GLLB-SC predicts that MgCd$_2$Te$_3$ (space group Cc, monoclinic) has a theoretical band gap in GLLB-SC of 2.38 eV.
GLLB-SC gives K$_{16}$Na$_{16}$SnO$_3$(TeO$_3$)$_{15}$ (space group P3, trigonal) a theoretical band gap in GLLB-SC of 5.06 eV.